Compound  Space group  Theory  ΔH$_f$ [eV/atom]
Mg$_5$Zr$_4$  I4/mmm  r²SCAN  0.01